Mo3TiC2Sn2 in P3m1 was studied in r²SCAN, where its phonon contribution to the basal-plane electrical resistivity at 300 K equals 31.34 uOhm cm, its phonon-induced electrical resistivity in the c direction at 300 K equals 68.60 uOhm cm, its electron-phonon coupling parameter equals 0.596 and its electronic mean free path at T = 300 K equals 4.098 nm.
Within LDA, InAlPBi in P2221 is found to have a frequency of the lowest Γ-point optical mode (negative values denote imaginary frequencies) of 32.15 cm^-1.